{"formula": "Fe₂Pt₃Ni₃", "sg": "Cmmm", "case": "+3% uniaxial strain along [010]", "xc": "DFT (PBE)", "distance from Pt to its farthest first-shell neighbor [Å]": 2.715, "avg. transverse strain ε_T [%]": -1.012}
{"formula": "PtNi3Si4", "sg": "Pmc21", "case": "-3% biaxial strain in the (001) plane", "xc": "DFT (PBE)", "distance from Pt to its farthest first-shell neighbor [Å]": 2.836, "relative change in the (001) interplanar spacing [%]": 2.841}
{"formula": "PtPdSi₂", "sg": "Pmn2₁", "case": "-0.8% biaxial strain in the (001) plane", "xc": "DFT (LDA)", "distance from Pt to its farthest first-shell neighbor [Å]": 2.884, "relative change in the (001) interplanar spacing [%]": 0.823}
{"formula": "TiPtSiGe", "sg": "Pmc2₁", "case": "+3% biaxial strain in the (001) plane", "xc": "DFT (r2SCAN)", "remark": "doubtful", "distance from Pt to its farthest first-shell neighbor [Å]": 2.646}
{"formula": "HfPtSe₄", "sg": "P2/m", "case": "+1.5% uniaxial strain along [001]", "xc": "PBE+D3(BJ)", "distance from Pt to its farthest first-shell neighbor [Å]": 2.584, "avg. transverse strain ε_T [%]": -0.380}
{"formula": "Pt₄Si₃Ge", "sg": "Pm", "case": "-1.5% biaxial strain in the (001) plane", "xc": "DFT (r2SCAN)", "distance from Pt to its farthest first-shell neighbor [Å]": 3.023, "relative change in the (001) interplanar spacing [%]": 1.460}
{"formula": "CoPtSi₂", "sg": "P2₁", "case": "-1% biaxial strain in the (001) plane", "xc": "DFT (PBE)", "distance from Pt to its farthest first-shell neighbor [Å]": 3.011, "relative change in the (001) interplanar spacing [%]": 1.796}
{"formula": "LuZrPtAu₃", "sg": "Cm", "case": "at 4 GPa", "xc": "DFT (PBE)", "distance from Pt to its farthest first-shell neighbor [Å]": 3.031, "volume change [%]": -2.795}
{"formula": "CoPt₂NiSi₄", "sg": "Pm", "case": "+1.5% biaxial strain in the (001) plane", "xc": "DFT (PBE)", "distance from Pt to its farthest first-shell neighbor [Å]": 2.914, "relative change in the (001) interplanar spacing [%]": -1.363}
{"formula": "ZrTi₂PtSi₄", "sg": "Pm", "case": "-1% biaxial strain in the (001) plane", "xc": "DFT (PBEsol)", "distance from Pt to its farthest first-shell neighbor [Å]": 2.940, "relative change in the (001) interplanar spacing [%]": 2.115}
{"formula": "InPtZn", "sg": "Imma", "xc": "DFT (PBEsol)", "distance from Pt to its farthest first-shell neighbor [Å]": 3.071}
{"formula": "Pt₂GeSi", "sg": "Pmc2₁", "xc": "DFT (PBEsol)", "distance from Pt to its farthest first-shell neighbor [Å]": 2.944}
{"formula": "Pt₃NiGe₂Si₂", "sg": "Pm", "case": "+1.5% biaxial strain in the (001) plane", "xc": "DFT (PBEsol)", "distance from Pt to its farthest first-shell neighbor [Å]": 3.077, "relative change in the (001) interplanar spacing [%]": -1.561}
{"formula": "ZrPt₃Se₈", "sg": "P2/m", "case": "at 4 GPa", "xc": "PBE+D3(BJ)", "distance from Pt to its farthest first-shell neighbor [Å]": 2.591, "volume change [%]": -6.555}
{"formula": "Fe₄PtNi₃", "sg": "Cmmm", "xc": "DFT (PBE)", "distance from Pt to its farthest first-shell neighbor [Å]": 2.598}
{"formula": "Nb₂Mo₄IrPt", "sg": "Pm", "case": "+0.8% uniaxial strain along [010]", "xc": "DFT (LDA)", "distance from Pt to its farthest first-shell neighbor [Å]": 2.824, "avg. transverse strain ε_T [%]": -0.198}
{"formula": "PtNiSi₂", "sg": "Pmn2₁", "case": "-1.6% biaxial strain in the (100) plane", "xc": "DFT (PBE)", "distance from Pt to its farthest first-shell neighbor [Å]": 2.823, "relative change in the (100) interplanar spacing [%]": 1.999}
{"formula": "HfPtS₄", "sg": "P2/m", "case": "+0.75% biaxial strain in the (100) plane", "xc": "PBE+D3(BJ)", "distance from Pt to its farthest first-shell neighbor [Å]": 2.444, "relative change in the (100) interplanar spacing [%]": -0.653}
{"formula": "orthorhombic PtSi", "sg": "Pnma", "case": "-1.2% biaxial strain in the (001) plane", "xc": "DFT (r2SCAN)", "distance from Pt to its farthest first-shell neighbor [Å]": 2.931, "relative change in the (001) interplanar spacing [%]": 1.127}
{"formula": "TaPtS₄", "sg": "P2/m", "case": "at 0.5 GPa", "xc": "r2SCAN+D3(BJ)", "distance from Pt to its farthest first-shell neighbor [Å]": 2.421, "volume change [%]": -1.383}
{"formula": "CaPtGa", "sg": "Pnma", "case": "+2% uniaxial strain along [100]", "xc": "DFT (r2SCAN)", "distance from Pt to its farthest first-shell neighbor [Å]": 2.667, "avg. transverse strain ε_T [%]": -0.613}
{"formula": "Fe₉Pt₂Ge", "sg": "Cmmm", "case": "-1.5% uniaxial strain along [100]", "xc": "DFT (PBE)", "distance from Pt to its farthest first-shell neighbor [Å]": 2.654, "avg. transverse strain ε_T [%]": 0.571}
{"formula": "CoPt₂Ni", "sg": "Cmmm", "case": "-1% biaxial strain in the (010) plane", "xc": "DFT (PBEsol)", "distance from Pt to its farthest first-shell neighbor [Å]": 2.646, "relative change in the (010) interplanar spacing [%]": 1.154}